compound; symmetry; theory; result
Cr3W4V; P4/mmm; r2SCAN; "imaginary part of the interband dielectric function at 3 eV 26; imaginary part of the interband dielectric function at 5 eV 23"
Pt2TlSn; Pmmn; r2SCAN; "imaginary part of the interband dielectric function at 0.5 eV 54; imaginary part of the interband dielectric function at 0.75 eV 23; imaginary part of the interband dielectric function at 1 eV 16; imaginary part of the interband dielectric function at 1.25 eV 17; imaginary part of the interband dielectric function at 1.5 eV 20; imaginary part of the interband dielectric function at 2 eV 15"
Ga3Ti4; P6/mmm; r2SCAN; "imaginary part of the interband dielectric function at 3 eV 12; imaginary part of the interband dielectric function at 5 eV 11"
CaLaPd4In2; P-6m2; r2SCAN; "imaginary part of the interband dielectric function at 0.5 eV 85; imaginary part of the interband dielectric function at 0.75 eV 35; imaginary part of the interband dielectric function at 1 eV 17; imaginary part of the interband dielectric function at 1.25 eV 12; imaginary part of the interband dielectric function at 1.5 eV 12; imaginary part of the interband dielectric function at 2 eV 8.0"